With HSE06, we obtain for the (001) surface of HfTaGe (hafnium tantalum germanide) (space group I4/mmm, #139) (thickness t = 14.6 Å) an average DOS within approximately ±0.2 eV of the Fermi level of 0.335 states/eV per atom.

Calculations on the (001) surface of YAu2 (space group I4/mmm) (13.4 Å film) with r2SCAN+SOC yield an average DOS within approximately ±0.2 eV of the Fermi level of 0.549 states/eV per atom.

Calculations on the (101) surface of Cr2CoB2 (chromium cobalt boride) (space group P4/mbm, #127) (thickness t = 5.2 Å) with PBEsol (remark: doubtful) yield an average DOS within approximately ±0.2 eV of the Fermi level of 1.096 states/eV per atom, a spin polarization near EF of 8.52 % and a max. atomic spin moment ms of 2.054 μB.

With HSE12, we obtain for the (10-10) surface of RuCoCu intermetallic (space group P-3m1, #164) (thickness t = 8.9 Å) an average DOS within approximately ±0.2 eV of the Fermi level of 0.315 states/eV per atom, a spin polarization near EF of -13.87 % and a max. atomic spin moment ms of 2.357 μB.